## Li1 Rb2 Sb2 Y1 [Ibam]
r2SCAN+rVV10 results
minimum Y–Sb interatomic distance: 3.01 Å
minimum Li–Sb interatomic distance: 3.03 Å
minimum Rb–Sb interatomic distance: 3.68 Å

## Ba1 Eu1 S3 Zn1 [Cmcm]
r2SCAN+rVV10 results
minimum Zn–S interatomic distance: 2.31 Å
minimum Eu–S interatomic distance: 2.85 Å
minimum Ba–S interatomic distance: 3.18 Å

## Ca1 Ce1 F6 [Fm-3m]
r2SCAN results
minimum Ce–F interatomic distance: 2.17 Å
minimum Ca–F interatomic distance: 2.25 Å

## ferric potassium sulfate [P-3]
r2SCAN+U results
minimum S–O interatomic distance: 1.45 Å
minimum Fe–O interatomic distance: 2.00 Å
minimum K–O interatomic distance: 2.91 Å

## YPd5S [P4/mmm]
r2SCAN results
minimum Pd–S interatomic distance: 2.49 Å
minimum Y–Pd interatomic distance: 2.87 Å

## Rh12 Sb7 Y2 [P-3]
r2SCAN results
minimum Rh–Sb interatomic distance: 2.55 Å
minimum Y–Sb interatomic distance: 3.24 Å

## La2Ni2GeP [P-6m2]
r2SCAN results
minimum Ni–Ge interatomic distance: 2.36 Å
minimum Ni–P interatomic distance: 2.36 Å
minimum La–Ni interatomic distance: 3.12 Å

## Ca2MgZn6 [P-3m1]
r2SCAN results
first-neighbor distance r(Zn–Zn): 2.57 Å
minimum Mg–Zn interatomic distance: 2.79 Å
minimum Ca–Zn interatomic distance: 3.16 Å

## Co1 Ga6 Ni2 [P-3m1]
r2SCAN results
minimum Co–Ga interatomic distance: 2.41 Å
minimum Ni–Ga interatomic distance: 2.43 Å

## CaSc2Au4In [R-3m]
r2SCAN results
minimum Sc–Au interatomic distance: 2.88 Å
minimum Au–In interatomic distance: 2.89 Å
minimum Ca–Au interatomic distance: 3.01 Å

## F11 Hg2 Ta2 [C2/c]
r2SCAN results
minimum Ta–F interatomic distance: 1.85 Å
first-neighbor distance r(Hg–Hg): 2.62 Å
minimum Hg–F interatomic distance: 2.64 Å

## Ga2 La3 Mg1 [P4/mmm]
r2SCAN results
minimum La–Ga interatomic distance: 3.21 Å
minimum La–Mg interatomic distance: 3.47 Å

## Pr2Ni3Ge5 [Ibam]
r2SCAN results
minimum Ni–Ge interatomic distance: 2.37 Å
minimum Pr–Ge interatomic distance: 2.97 Å

## Ho2SiAt2 [R-3m]
r2SCAN+rVV10 results
minimum Ho–Si interatomic distance: 2.87 Å
minimum Ho–At interatomic distance: 3.21 Å

## CsK2TcO4 [I-42m]
r2SCAN results
minimum Tc–O interatomic distance: 1.83 Å
minimum K–O interatomic distance: 2.62 Å
minimum Cs–O interatomic distance: 3.25 Å

## C12H14N2O3S [P-1]
r2SCAN+rVV10 results
minimum H–N interatomic distance: 1.02 Å
minimum C–H interatomic distance: 1.08 Å
minimum C–N interatomic distance: 1.32 Å
first-neighbor distance r(C–C): 1.38 Å
minimum O–S interatomic distance: 1.43 Å
minimum C–O interatomic distance: 1.46 Å

## Ac1 Ba1 In1 S4 [P21/m]
r2SCAN+rVV10 results
minimum In–S interatomic distance: 2.42 Å
minimum Ac–S interatomic distance: 3.02 Å
minimum Ba–S interatomic distance: 3.08 Å

## Li3TbSc2Se6 [C2/m]
r2SCAN results
minimum Li–Se interatomic distance: 2.72 Å
minimum Sc–Se interatomic distance: 2.72 Å
minimum Tb–Se interatomic distance: 2.84 Å

## Rb3SrMg2Cl9 [P-3m1]
r2SCAN+rVV10 results
minimum Mg–Cl interatomic distance: 2.46 Å
minimum Sr–Cl interatomic distance: 2.78 Å
minimum Rb–Cl interatomic distance: 3.55 Å

## Fe2 Te4 V1 [C2/m]
r2SCAN results
minimum Fe–Te interatomic distance: 2.63 Å
minimum V–Te interatomic distance: 2.79 Å

## Cs1 Gd1 S4 [P4/nbm]
r2SCAN+rVV10 results
first-neighbor distance r(S–S): 2.10 Å
minimum Gd–S interatomic distance: 2.87 Å
minimum Cs–S interatomic distance: 3.57 Å

## Rb2 S5 Th2 [Cmce]
r2SCAN+rVV10 results
minimum Th–S interatomic distance: 2.76 Å
minimum Rb–S interatomic distance: 3.30 Å

## Ca1 Si3 Sr1 Zn1 [Fmmm]
r2SCAN results
minimum Zn–Si interatomic distance: 2.34 Å
minimum Sr–Si interatomic distance: 3.26 Å
minimum Ca–Si interatomic distance: 3.27 Å

## Sc12Ir3Br16 [P-1]
r2SCAN+rVV10 results
minimum Sc–Br interatomic distance: 2.65 Å
minimum Sc–Ir interatomic distance: 2.68 Å